compound & space group & functional & result \\
\hline
CaAu4Zn2 & I4/mmm & r²SCAN+rVV10, from the optical spectrum & plasma frequency of the Drude term 5.88 eV \\
cubic NaWO3 & - & r²SCAN+rVV10 & net magnetic moment μ 0.00 μB/atom \\